DFT results

[GGA-PBEsol] hydroxyl-terminated monoclinic HfO2(-111) with 2.3 terminal and 2.3 bridged OH per nm², band of the rock of CH3 bonded to In (the lower in wavenumber of 2 such; 2 modes per cell) at the reacting site after the step O-H* + InMe3 → O-InMe2* + CH4, simulation cell of 1.3 nm² (remark: not checked against measurements; another conformer than in r2SCAN+rVV10; noisy force constants; the product may have lower forms): out-of-plane IR intensity per cell = 2.4 km/mol
[r²SCAN+rVV10] beryllium-doped ZrO2 in the polar Pca2_1 phase, Be on 3.12% of cation sites with compensating V_O on 1.56% of O sites, in-plane lattice fixed to the polar phase's (001) plane at +2% biaxial strain, most stable orientation of this phase, one Zr31BeO63 special quasirandom structure: Be effective coordination number = 3.0, average bond length lav of Be = 1.576 Å, Zr effective coordination number = 6.4, average bond length lav of Zr = 2.148 Å, O effective coordination number = 3.2, average bond length lav of O = 2.123 Å
[GGA-PBEsol] hydroxylated hexagonal La2O3(0001), with 10.0 OH per nm², band of the O-H stretch of hydrogen-bonded OH bonded to two La (one mode per cell) at the reacting site before the step O-H* + MoO2Cl2 → O-MoO2Cl* + HCl, 1.2 nm² cell (remark: such values missed their lab check in r2SCAN+rVV10; one of several forms of this termination): harmonic wavenumber = 3478 cm⁻¹
[rev-vdW-DF2] Sb_6 cluster on a 1T-PtSe2 monolayer, most stable structure located, not reacted with the substrate (remark: the same calculation in r2SCAN+rVV10 missed its lab check; the intact adatom is only metastable): cluster binding energy per atom vs. separated adatoms on the surface (positive = bound) = 1.73 eV, detachment energy of one atom to an isolated adatom = 2.04 eV